{"formula": "Si(100)-(2×1), with one OH and one H on each dimer, and every OH on the same side of the row", "case": "Ti atom (in C4H12O4Ti; bonded to 4 O, and to O of the surface) of reacted Ti(OMe)4 (turned into C4H13O5Ti (with OH from the slab, on Si)), coverage 0.85 per nm²", "xc": "r²SCAN+rVV10", "remark": "the surface is metastable, as it has a lower form; other products may be lower", "shortest bond length Ti-O [Å]": 1.79, "longest bond length Ti-O [Å]": 2.16, "bond length Ti-O (to the surface) [Å]": 1.93, "height above the adsorbate-free surface's top heavy atom [Å]": 1.7}
{"formula": "clean Si(001)-2×1, strained by +1.5% in its plane", "case": "neutral P atom on Si's site, lateral cell size 2.44 nm²", "xc": "r²SCAN+rVV10", "remark": "this method missed its lab check; the reference's carrier lies at the surface, so it depends on that one's depth", "segregation energy from the ninth atomic layer to the top atomic layer (negative if favourable) [eV]": -1.11, "segregation energy from the ninth atomic layer to the second atomic layer (negative if favourable) [eV]": -0.35, "segregation energy from the ninth atomic layer to the third atomic layer (between the dimer rows) (negative if favourable) [eV]": 0.04, "segregation energy from the ninth atomic layer to the third atomic layer (under a dimer row) (negative if favourable) [eV]": -0.50, "segregation energy from the ninth atomic layer to the fourth atomic layer (between the dimer rows) (negative if favourable) [eV]": -0.03, "segregation energy from the ninth atomic layer to the fourth atomic layer (under a dimer row) (negative if favourable) [eV]": -0.55}
{"formula": "clean Pt(111)", "case": "reaction Et* → CH2=CH2* + H* (ligand's decomposition on a metal; following C2H6 → Et* + H), lateral cell area of 1.07 nm²", "xc": "transition-state theory on rev-vdW-DF2//r²SCAN+rVV10", "remark": "its electronic state is in doubt", "log10 of the rate constant of crossing the barrier in s⁻¹ (100 °C)": 4.9, "log10 of the rate constant of crossing the barrier in s⁻¹ (200 °C)": 6.5, "log10 of the rate constant of crossing the barrier in s⁻¹ (300 °C)": 7.6, "log10 of the rate constant of crossing the barrier in s⁻¹ (400 °C)": 8.3}
{"formula": "gaseous Ce(C13H32N3Si2)(hmds)2 (C13H32N3Si2 has SMILES CC(C)N=C([N-]C(C)C)N([Si](C)(C)C)[Si](C)(C)C)", "case": "from the solid, SG P21/c, 4 formula units in the primitive cell", "xc": "rev-vdW-DF2", "dipole moment [D]": 3.48, "mean Ce-N bond length [Å]": 2.430}
{"formula": "chd adsorbed on Mo/Si-terminated tetragonal MoSi2(110)", "case": "chd: 1,3-cyclohexadiene", "xc": "rev-vdW-DF2", "remark": "this method missed its lab check on binding energies", "harmonic free energy of adsorption at 10 Pa (200 °C) [eV]": -0.53, "harmonic free energy of adsorption at 10 Pa (300 °C) [eV]": -0.24, "harmonic free energy of adsorption at 10 Pa (400 °C) [eV]": 0.06}
{"formula": "Si–O bond cleavage in the low-k organosilicate cluster model Si(CH₃)₂(OH)–OSi(OH)₃ by HF with H₃PO₄ in aqueous solution", "case": "associative reaction path, 1 M etchant as a preformed complex, 3 added explicit waters", "xc": "ωB97M-V/SMD//B3LYP-D4", "remark": "this method missed its lab check", "gas-phase electronic part of the Gibbs energy barrier at 25 °C [kJ/mol]": -40.5, "continuum solvation part of the Gibbs energy barrier at 25 °C [kJ/mol]": 49.2, "zero-point part of the Gibbs energy barrier at 25 °C [kJ/mol]": 12.7, "thermal enthalpy part of the Gibbs energy barrier at 25 °C [kJ/mol]": -3.9, "entropic (-TΔS) part of the Gibbs energy barrier at 25 °C [kJ/mol]": 65.2}
{"formula": "wurtzite GaN", "sg": "P63mc", "case": "Sc on Ga's site next to a vacancy of N, charge -1, spin 1, about Cs symmetry, nucleus: Sc with 3 N at 2.11 to 2.13 Å, part of the defect and with the most spin", "xc": "PBEsol on HSE06 geometries", "remark": "transition-metal guests' couplings missed their lab check; the ground state is unsure; the orbital term is left out, and may be large", "isotropic ⁴⁵Sc hyperfine coupling a [MHz]": 0.04, "axial ⁴⁵Sc hyperfine coupling b (A∥ = a + 2b) [MHz]": -4.83}
{"formula": "4H-SiC", "case": "Al(Si)–Ge(Si) complex, h-site Si next to h-site Si, N↑ − N↓ equivalent to 1 μB with defect charge 0 and 0 μB with defect charge -1", "xc": "DD-r²SCAN", "remark": "the pair isn't bound at some charges; from an extrapolated curve; such barriers missed their lab check, and real ones can be far lower", "classical capture barrier from the configuration-coordinate curves (hole capture at charge -1) [eV]": 0.05}
{"formula": "reaction N2H4* → 2 NH2* on Ru(0001) precovered with 1.3 cod per nm²", "case": "1.59 nm² cell, cod: 1,5-cyclooctadiene", "xc": "harmonic transition-state theory on r²SCAN+rVV10//rev-vdW-DF2", "remark": "the same calculation in rev-vdW-DF2 missed its lab check on clean surfaces' barriers; any barrier to entering the layer is left out", "log10 of the reaction probability per collision from the gas (300 °C, if the layer doesn't block it)": 0.0}
{"formula": "the intermediate in the aqueous cleavage of the Si-O bond of Si(OSiH3)(OH)2-OH (a cluster model of SiO2) by OH⁻", "case": "3 further explicit waters, etchant at 1 mol/L, associative path; at this point: adduct", "xc": "ωB97M-V/SMD//B3LYP-D4", "Si-O Wiberg bond order (bond to the leaving group)": 0.69, "intrinsic atomic orbital charge on the central Si [e]": 1.86, "intrinsic atomic orbital charge on the leaving O [e]": -0.93}
{"formula": "6-fold site of α-AlF₃(011̄2)", "case": "reaction Al* + 3 F* + 3 Hacnac(g) → Al vacancy + Al(acnac)3(g) + 3 HF(g) (acnac = 4-iminopent-2-en-2-olate) at a top Al atom (originally bonded to 6 F), A = 1.92 nm² per surface cell", "xc": "r²SCAN+rVV10", "remark": "this method missed its lab check on which materials etch", "overall reaction energy per atom removed [eV]": 5.33}
{"formula": "sp²-bonded a-BN", "case": "reaction B-N + HCl → B-Cl + H-N of one molecule with one B-N bond, for cleavage of one 1.44 Å bond selected for a low transition-state energy, where the attacked B has 3 N neighbors and the departing N has 3 B neighbors, with angles of 106° and 112° to the bond at that N", "xc": "r²SCAN on r²SCAN+rVV10 geometries", "remark": "the same calculation in r2SCAN+rVV10 missed its lab check on reaction energies; the glass is a bond-switching model", "reaction energy (from the free gas and the empty glass, negative if favourable) [eV]": -1.00}
{"formula": "Ge-I", "case": "N(Ge)–V(Ge) complex, at the measured lattice, charge 0, spin 1/2, about Cs symmetry, nucleus: Ge with 3 Ge at 2.45 to 2.47 Å, with the most spin", "xc": "PBEsol on HSE06 geometries", "remark": "probably depends on the cell's size; sensitive to the k-mesh", "net spin on the atom (in its Voronoi cell) [electrons]": 0.218}
{"formula": "amorphous indium gallium zinc oxide with an atomic ratio of In:Ga:Zn = 2:1:3", "case": "Zn atom (bonded to 5 O; 2.61 Å from the defect) at an O vacancy holding two H (charge +2; as one H on metal and a hydroxyl; the missing O was bonded to 3 In and 1 Zn; nearest metals In at 2.0 Å, Zn at 2.3 Å, In at 2.4 Å, In at 2.8 Å and Zn at 2.8 Å)", "xc": "LAK on r²SCAN geometries", "remark": "such values missed their lab check; a learned potential made the glass", "quadrupole coupling C_Q of ⁶⁷Zn [MHz]": 13.7}
{"formula": "a free-standing (-111) film of 6 cation layers cut from monoclinic (P21/c) ZrO2", "case": "with 2 H2O taken up on each face, doped with 2 Gd for Zr and 1 O vacancy per 44 Å² cell, dopants in the middle layers", "xc": "r²SCAN+rVV10", "remark": "not checked against measurements", "mean effective coordination number of Gd": 6.55, "mean bond length of Gd [Å]": 2.296, "mean Bader charge of Gd [e]": 2.12, "shortest distance from Gd to Gd [Å]": 3.60, "shortest distance from Gd to O vacancy [Å]": 1.92, "mean change in the bond vectors far from the dopants [Å]": 0.05}
{"formula": "amorphous GaZnO_x (Ga/Zn = 2/1)", "case": "O atom (neighbours Ga at 1.81 Å (which has 4 O), Zn at 1.90 Å (4 O), Zn at 1.90 Å (4 O); 3.13 Å from the defect) at an O vacancy (charge +2; the missing O was bonded to 2 Ga and 2 Zn; nearest metals Ga at 2.1 Å, Zn at 2.2 Å, Ga at 2.4 Å, Ga at 3.5 Å and Zn at 3.5 Å)", "xc": "LAK ΔSCF on r²SCAN geometries", "remark": "not checked against measurements; a learned potential made the glass; includes a lasting rearrangement of the glass; without the cell's charged background, about 0.2 eV higher per unit of positive charge", "core-level O 1s binding-energy shift (relative to its element's mean in the defect-free film) [eV]": -0.53}